When Sc4IrPd2Sn in R-3m, no. 166 is calculated with r2SCAN meta-GGA, the closest Sc–Ir contact distance is 2.68 angstrom, the closest Sc–Pd contact distance is 2.79 angstrom and the closest Sc–Sn contact distance is 2.97 angstrom.
When Sc2ZrRu in Immm, no. 71 is calculated with r2SCAN meta-GGA, the closest Sc–Ru contact distance is 2.68 angstrom and the closest Zr–Ru contact distance is 2.92 angstrom.
When K3Na4Hg4 in Immm, no. 71 is calculated with r2SCAN meta-GGA, the closest Hg–Hg contact distance is 2.94 angstrom, the closest Na–Hg contact distance is 3.19 angstrom and the closest K–Hg contact distance is 3.62 angstrom.
We ran r2SCAN meta-GGA on Ba3Ag2Zn3 in Cmcm, no. 63 and found that its closest Zn–Zn contact distance is 2.57 angstrom, its closest Ag–Zn contact distance is 2.74 angstrom, its closest Ba–Zn contact distance is 3.40 angstrom and its closest Ba–Ag contact distance is 3.47 angstrom.
We ran r2SCAN+U+rVV10 on FeP5O15 in P21/m and found that its closest P–O contact distance is 1.48 angstrom and its closest Fe–O contact distance is 1.98 angstrom.
When ScPd6In8 in R-3, no. 148 is calculated with r2SCAN meta-GGA, the closest Pd–In contact distance is 2.74 angstrom and the closest Sc–Pd contact distance is 2.75 angstrom.
When ScHfPd4 in C2/m, no. 12 is calculated with r2SCAN meta-GGA, the closest Hf–Pd contact distance is 2.77 angstrom and the closest Sc–Pd contact distance is 2.79 angstrom.
When TlAg2LaCl6 in R3 is calculated with r2SCAN+rVV10, the closest Ag–Cl contact distance is 2.69 angstrom, the closest La–Cl contact distance is 2.81 angstrom and the closest Tl–Cl contact distance is 3.10 angstrom.
We ran r2SCAN+rVV10 on RbLaNb6Cl18 in R3, no. 146 and found that its closest Nb–Cl contact distance is 2.45 angstrom, its closest La–Cl contact distance is 2.77 angstrom and its closest Rb–Cl contact distance is 3.39 angstrom.
We ran r2SCAN meta-GGA on Fr3Na(O2)4 in I-42m, no. 121 and found that its closest O–O contact distance is 1.33 angstrom, its closest Na–O contact distance is 2.30 angstrom and its closest Fr–O contact distance is 3.11 angstrom.
When C19H15NO4 in P-1, no. 2 is calculated with r2SCAN+rVV10, the closest C–H contact distance is 1.08 angstrom, the closest C–O contact distance is 1.21 angstrom, the closest C–C contact distance is 1.38 angstrom and the closest C–N contact distance is 1.39 angstrom.
We ran r2SCAN+rVV10 on AuCOCl in Cmcm, no. 63 and found that its closest C–O contact distance is 1.13 angstrom, its closest Au–C contact distance is 1.91 angstrom and its closest Au–Cl contact distance is 2.27 angstrom.
When ZnGaON in Pmc21, no. 26 is calculated with r2SCAN meta-GGA, the closest Ga–N contact distance is 1.89 angstrom, the closest Ga–O contact distance is 1.96 angstrom and the closest Zn–N contact distance is 1.96 angstrom.
We ran r2SCAN+rVV10 on C12H11CdCl2N5O3 in P-1 and found that its closest H–Cl contact distance is 2.32 angstrom.
We ran r2SCAN meta-GGA on FePa2S6 in P21/c, no. 14 and found that its closest Fe–S contact distance is 2.39 angstrom and its closest Pa–S contact distance is 2.59 angstrom.
When TlIrF6 in R-3m, no. 166 is calculated with r2SCAN meta-GGA, the closest Ir–F contact distance is 1.89 angstrom and the closest Tl–F contact distance is 2.93 angstrom.
We ran r2SCAN meta-GGA on LaMgZn5 in Pnma, no. 62 and found that its closest Zn–Zn contact distance is 2.51 angstrom, its closest Mg–Zn contact distance is 2.87 angstrom and its closest La–Zn contact distance is 3.07 angstrom.
We ran r2SCAN meta-GGA on Rb4Hf5O12 in P-3m1 and found that its closest Hf–O contact distance is 1.96 angstrom and its closest Rb–O contact distance is 2.77 angstrom.
We ran r2SCAN meta-GGA on Li2CdSiS4 in I-4, no. 82 and found that its closest Si–S contact distance is 2.13 angstrom, its closest Li–S contact distance is 2.40 angstrom and its closest Cd–S contact distance is 2.53 angstrom.
When PdPt3In4 in R3 is calculated with r2SCAN meta-GGA, the closest Pt–In contact distance is 2.75 angstrom and the closest Pd–In contact distance is 2.76 angstrom.
When AgZnMn4Se8 in F-43m is calculated with r2SCAN meta-GGA, the closest Zn–Se contact distance is 2.47 angstrom, the closest Ag–Se contact distance is 2.54 angstrom and the closest Mn–Se contact distance is 2.54 angstrom.
We ran r2SCAN meta-GGA on Sc4PdAu2Zn in R-3m, no. 166 and found that its closest Sc–Au contact distance is 2.84 angstrom, its closest Sc–Pd contact distance is 2.84 angstrom and its closest Sc–Zn contact distance is 2.92 angstrom.
When TlSmMo2O8 in Pbcn, no. 60 is calculated with r2SCAN meta-GGA, the closest Mo–O contact distance is 1.73 angstrom, the closest Sm–O contact distance is 2.34 angstrom and the closest Tl–O contact distance is 2.79 angstrom.
We ran r2SCAN+rVV10 on C12H11BrN2O in P-1, no. 2 and found that its closest C–H contact distance is 1.08 angstrom, its closest C–N contact distance is 1.29 angstrom, its closest C–O contact distance is 1.36 angstrom, its closest C–C contact distance is 1.37 angstrom and its closest C–Br contact distance is 1.90 angstrom.
When YAuAl4Si2 in R-3m, no. 166 is calculated with r2SCAN meta-GGA, the closest Al–Si contact distance is 2.54 angstrom, the closest Au–Al contact distance is 2.55 angstrom and the closest Y–Si contact distance is 2.97 angstrom.
When RbOsHBr6 in P1, no. 1 is calculated with r2SCAN+rVV10, the closest H–Br contact distance is 1.64 angstrom, the closest Os–Br contact distance is 2.45 angstrom and the closest Rb–Br contact distance is 3.46 angstrom.
When CaTiRuO6 in P-3, no. 147 is calculated with r2SCAN meta-GGA, the closest Ru–O contact distance is 1.87 angstrom, the closest Ti–O contact distance is 1.88 angstrom and the closest Ca–O contact distance is 2.36 angstrom.
We ran r2SCAN meta-GGA on Li6CuF8 in I4/mmm, no. 139 and found that its closest Cu–F contact distance is 1.91 angstrom and its closest Li–F contact distance is 2.00 angstrom.
When thallium(I) telluride in C2/c, no. 15 is calculated with r2SCAN+rVV10, the closest Tl–Te contact distance is 3.14 angstrom.
We ran r2SCAN+rVV10 on K3GdBr6 in C2, no. 5 and found that its closest Gd–Br contact distance is 2.83 angstrom and its closest K–Br contact distance is 3.22 angstrom.
When C32H22CuN8O4S4 in P1, no. 1 is calculated with r2SCAN+rVV10, the closest C–H contact distance is 1.08 angstrom, the closest C–N contact distance is 1.16 angstrom, the closest O–N contact distance is 1.23 angstrom, the closest C–C contact distance is 1.38 angstrom, the closest C–S contact distance is 1.72 angstrom and the closest Cu–S contact distance is 2.26 angstrom.
We ran r2SCAN meta-GGA on Dy3Cu3Sb4 in I-43d, no. 220 and found that its closest Cu–Sb contact distance is 2.65 angstrom and its closest Dy–Cu contact distance is 2.92 angstrom.